First-principles data

Crystal, Space group, Functional, Formation energy from the elements [eV atom⁻¹]
Tl2Te2O7, "P1, triclinic", r2SCAN, -0.93
Sc2GeS5, Imm2, r2SCAN, -1.49
CaGa2O4, "R-3m, rhombohedral", HSE06, -2.21
W2SiS6, "Aem2, orthorhombic", r²SCAN+rVV10, -0.83